Calculated properties

We ran DFT-HSE06 on AsO₆PdSr [P312, no. 149] and found that its max. abs. magnetic moment per Pd atom (within atomic spheres) is 0.25 μB and its max. abs. magnetic moment per O atom (within atomic spheres) is 0.23 μB.